Simulation summary

formula & symmetry & functional & valence spin splitting [meV] & valence spin splitting coefficient α [eV Å] & conduction spin splitting [meV] & conduction spin splitting coefficient α [eV Å] \\
\hline
triclinic H1 K1 O8 P2 Zn2 & P-1 & r²SCAN+SOC & 0.00 & 0.00 & 0.00 & 0.00 \\